Formula	System	Theory	Remark	Result
amorphous In-Ga-O with In:Ga = 1:1	In atom (bonded to 5 O; to 4 O without the defect; 2.58 Å from the defect) at interstitial H (charge +1; as a hydroxyl; nearest metals In at 2.6 Å, In at 2.6 Å, In at 3.0 Å, In at 3.4 Å and In at 3.4 Å)	HSE06 on r²SCAN geometries	such values missed their lab check, which had only other elements; a learned potential made the glass	C_Q(¹¹⁵In) -351 MHz
beta-Si₃N₄	P_Si-Mg_Si associate, charge 0, spin 1/2, about C1 symmetry, nucleus: Si with 4 N at 1.73 to 1.74 Å, 3.31 Å from the atom with the most spin	DD-PBE0 on HSE06 geometries	the isotropic part lacks core polarization	Si-29 contact hyperfine constant 4.35 MHz; axial component b of the ²⁹Si hyperfine tensor (A∥ = a + 2b) -0.52 MHz
thermal ALD of CoAl on Al/Co-terminated CoAl(110) from Co(EtCp)2, then Al(N(CH3)2)3, then H2	doses: 10 Pa for 2 s then 100 Pa for 10 s then 100 Pa for 10 s, with 5 s purges	a mean-field microkinetic model on rev-vdW-DF2 (worse than guessing on published processes)	this model missed its lab check; the model has no sink for the precursor's carbon, so any that stays limits growth; no growth of CoAl, with solid AlN favoured; that may be false, as this functional puts deposition too far uphill; not yet steady	net number of Al atoms deposited per unit area per cycle at 200 °C 0.10 atoms/nm²
bare (1̄11) surface of monoclinic HfO₂	Ge atom (in Cl3Ge; bonded to 3 Cl, and to O of the surface) of reacted GeCl4 (split into Cl3Ge (on Hf and O) and Cl (on Hf)), adsorbate coverage of 0.76 per nm²	r²SCAN ΔSCF on r²SCAN+rVV10 geometries	its lab check passed, but had no case like this; a 3p hole stands in for the 3d one; other products may be lower; less sure, as electrons probably drifted into a level that the hole pulls down	Ge 3d5/2 binding energy (referenced to the vacuum level of the adsorbate-free surface, calibrated to one measured line) 38.26 eV